Simulation summary

α-cristobalite SiO2(101) with 4.9 single silanols per nm², reaction O-AlEt2* + NH3 → O-AlEt(NH2)* + C2H6 (co-reactant's ligand exchange; following O-H* + AlEt3 → O-AlEt2* + C2H6; the grafted Al is bonded to one O and one OH of the surface), 1.63 nm² cell
functional: r²SCAN+rVV10
lower bound on the magnitude of the imaginary frequency at the transition state: 976 cm⁻¹